Calculated properties

When the transition state for diffusion of O into the Si/Ti-terminated C54-TiSi2(131) surface (axes a < b < c, the most weakly bound atom of an adsorbed layer of 9.5 O atoms/nm² (7 per cell), with the others left on the surface, between its most stable site up to 2.15 Å deep and that 2.15 to 4.3 Å deep) is calculated with rev-vdW-DF2, the height of O above the clean surface's top atoms is -1.69 Å, the distance from O to the nearest Si is 1.68 Å, the distance from O to the nearest Ti is 1.95 Å, the distance from O to the nearest other O of the layer is 3.26 Å and the Bader charge of O is -1.47 e.